DFT results

Co6Cu2AgAl6 (Fmmm) by DFT (r2SCAN) => electronic density of states near the Fermi level (within about 0.4 eV) 0.582 states/eV per atom, near-E$_F$ spin polarization -51.50 %, largest local spin magnetic moment μ$_{spin}$ 1.491 μ_B
tetragonal strontium lead tin oxide (Sr$_2$PbSnO) (P4/mmm) by DFT (LDA) => Debye temperature derived from elastic moduli 240.9 K
TiNb5CoNi5 (Imm2) by PET-OMat-S (machine-learned potential) => E$_{form}$ -0.17 eV per atom
Mn-Zn compound Mn$_2$Zn$_5$, thin film exposing the (001) face, thickness ≈ 10 Å, indexed as {11-23} in the underlying hexagonal cell by PBEsol+DMFT (remark: not the ground state) => calculated E$_{gap}$ 0.00 eV
5H-AlCaSi, substitutional tin on the silicon site (SnSi) (site 3 of 3), substitution level 1/20 by MS-B86bl => electronic density of states near the Fermi level (within about 0.4 eV) 0.315 states/eV per atom
β-tungsten disilicide, substitutional lithium on the tungsten site (LiW), substitution level 1/9 by PET-OMat-S (machine-learned potential) => ΔE$_{sub}$ 1.45 eV
UBC (Cmcm), (100) surface, 3.6 Å film by DFT-PBEsol => electronic density of states near the Fermi level (within about 0.2 eV) 1.677 states/eV per atom
orthorhombic barium iridium oxide (BaIrO$_2$) (Cmcm) by DFT-PBEsol => E$_{form}$ -1.62 eV per atom
orthorhombic Hg$_4$CdSSe$_4$ (Imm2) by DFT (r2SCAN) => calculated E$_{gap}$ 0.00 eV
tetragonal barium strontium bismuth fluoride (BaSrBiF$_2$) (I4mm), (100) slab, t$_{film}$ = 4.1 Å by DFT-PBEsol (remark: doubtful) => work function Φ 3.50 eV
rhombohedral sodium fluoride (NaF$_3$) (R$\bar{3}$m), (11$\bar{2}$0) slab, t$_{film}$ = 3.7 Å by hybrid DFT (HSE06) => calculated E$_{gap}$ 4.83 eV
Nb5S2 (I4/mmm) by DFT-PBEsol (remark: without LO-TO splitting) => highest-frequency Γ mode without LO–TO splitting 303 cm⁻¹
tetragonal strontium rhodium cobalt silicide (Sr$_2$RhCoSi$_2$) (P$\bar{4}$m2), neutral cobalt antisite on the silicon site (CoSi), cell size N$_{atoms}$ = 24 by r2SCAN+rVV10 (remark: doubtful) => total spin magnetic moment of the cell 3.746 μ_B
tetragonal calcium iron silicide (CaFe$_2$Si$_2$) (I4/mmm), (101) slab, t$_{film}$ = 3.6 Å by DFT-PBEsol => surface formation energy 2.05 J/m^2
monoclinic Mg-Zn-Al compound Mg$_6$ZnAl (C2/m), substitutional gallium on the zinc site (GaZn), substitution level 1/4 by DFT-PBEsol => electronic density of states near the Fermi level (within about 0.4 eV) 0.379 states/eV per atom
Mg3La4Ge (P4/mmm), (110) surface, 13.9 Å film by HSE12s => calculated E$_{gap}$ 0.00 eV